r²SCAN, quasi-harmonic to first order predicts that Ti8GeSi7 in P-1 has a thermal expansion along a at 300 K by r2SCAN of 8.6 10⁻⁶/K, a thermal expansion along b at 300 K by r2SCAN of 8.5 10⁻⁶/K and a thermal expansion along c at 300 K by r2SCAN of 7.8 10⁻⁶/K.